{"compound": "a-SiO2 (4.1 OH/nm²)", "system": "reaction [C7H5O2]* + Ru(tmm)(CO)3 → [C7H5O2]Ru(tmm)(CO)2* + CO (Ru(tmm)(CO)3 = tricarbonyl(trimethylenemethane)ruthenium) at a full inhibitor layer of benzoic acid (bound by PhCOOH + OH* → C7H5O2* + H2O; 3.4 per nm²), less one molecule per cell,, 1.45 nm² supercell", "method": "r2SCAN+rVV10", "remark": "an unconfirmed saddle; one patch of a glass that a learned potential made; the slab has a lower form", "interatomic distance between the reacting ruthenium and oxygen atoms at the transition state [angstrom]": 2.62, "interatomic distance between the reacting ruthenium and carbon atoms at the transition state [angstrom]": 2.78}
{"compound": "clean (0001) surface of ruthenium", "system": "reaction [C4H10O3Si]* + Ru(tmm)(CO)3 → [C4H10O3Si]Ru(tmm)(CO)2* + CO (Ru(tmm)(CO)3 = tricarbonyl(trimethylenemethane)ruthenium) at a full inhibitor layer of butyltrihydroxysilane (bound by Si(nBu)(OH)3 → SiC4H11O3* + ½ H2; 5.1 per nm²), less one molecule per cell,, 1.57 nm² supercell", "method": "r2SCAN+rVV10", "remark": "the reference layer relaxed to a lower form", "interatomic distance between the reacting ruthenium and oxygen atoms at the transition state [angstrom]": 2.22, "interatomic distance between the reacting ruthenium and carbon atoms at the transition state [angstrom]": 2.90}